When chalcopyrite BeSiAs2 is calculated with r2SCAN, the total magnetic moment per atom is 0.0 μ_B/atom.
We ran r2SCAN on TaHfC (Pnma) and found that its elongation of the equilibrium morphology is 1.1, its flatness of the equilibrium crystal habit is 1.063, its percentage of total facet area from the dominant form in the equilibrium morphology is 39 %, its weighted surface energy γ̄ (Wulff shape) is 2.66 J m⁻², its formation energy at a particle size of 5 nm is -0.364 eV atom⁻¹ and its Wulff shape sphericity Ψ is 0.94.
We ran r2SCAN on Ca5Pd2 (C2/c) and found that its B0 is 32 GPa.
We ran DD-RSH-CAM with spin-orbit coupling on ZnK2Se2 (Ibam) and found that its calculated DD-RSH-CAM direct–fundamental gap difference Eg,dir − Eg is 0.00 eV.